Calculated properties

Task: estimate the rev-vdW-DF2 result for the band of the rock of NH2 bonded to Hf and Si (one mode per cell) at the reacting site after the step N-HfCl3* + NH3 → N-HfCl2(NH2)* + HCl (earlier: HfCl4 binds at N-H and loses Cl as HCl) on β-Si3N4(0001) with 6.0 NH2/nm² and 6.0 NH/nm² (1.5 nm² cell) (remark: not checked against measurements; the product may have lower forms; less sure, as it couples to atoms that were held).
Answer: per-cell infrared absorption intensity for light polarized normal to the surface 39 km/mol

Task: estimate the PBEsol result for the band of the antisymmetric Si-H stretch of SiH3 bonded to Si (2 modes per cell) at the reacting site after the step Si2H6(g) → Si2H5* + H* (at the two atoms of one dimer (bare Si and bare Si)) on otherwise hydrogen-saturated 2×1 silicon (001) surface (2.4 nm² cell) (remark: not checked against measurements; the product may have lower forms; rough, from few k-points).
Answer: in-plane IR intensity per cell (x + y) 130 km/mol

Q: What does r2SCAN+rVV10 give for the band of the O-H stretch of hydrogen-bonded OH bonded to two Al and Hf (2 modes per cell) at the reacting site after the step O-H* + HfCl4 → O-HfCl3* + HCl on hydroxyl-covered (0001) face of alpha-Al2O3 with 15.3 bridged OH groups/nm² (1.4 nm² cell) (remark: not checked against measurements; the product may have lower forms)?
A: The per-cell infrared absorption intensity for light polarized normal to the surface is 8.9 km/mol.

Task: estimate the PBEsol result for the band of the antisymmetric deformation of CH3 bonded to O (4 modes per cell) at the reacting site after the step O-H* + SiPh(OMe)3 → O-SiPh(OMe)2* + MeOH on (101) surface of α-cristobalite SiO2 with 4.9 Q³ silanols/nm² (1.6 nm² cell) (remark: not checked against measurements; the product may have lower forms).
Answer: per-cell infrared absorption intensity for light polarized normal to the surface 2.3 km/mol